Computed values

| compound | symmetry | functional | result |
|---|---|---|---|
| Mo3Se4S2 | #156 | r2SCAN+rVV10 | electron band mass 0.62 m₀ |
| La2Ir3ZnAs4 | #115 | r²SCAN | average interband ε₂ between 800 and 2500 nm 23 |